First-principles data

Pt2Se3Te (space group C2/m), ultrathin sheet, 1L nanosheet; rVV10; VBM depth below vacuum: 5.30 eV
Hg2CdS2Se (space group C2), neutral copper interstitial defect (Cu_i), 24-atom supercell; r2SCAN+D3(BJ); largest displacement magnitude among host-lattice atoms: 0.628 angstrom